Calculated properties

Formula	Symmetry	Case	Functional	Remark	Surface energy [J m-2]
Fe2NiNO	I4mm	(110) surface, 7.9 Å film	DFT-LDA	doubtful: it includes the strain energy of another functional's geometry	1.58